Simulation summary

formula & symmetry & functional & E$_{form}$ [eV atom⁻¹] \\
\hline
Ta$_{3}$Hf$_{2}$N$_{5}$ & Amm2, #38 & r2SCAN & -1.36 \\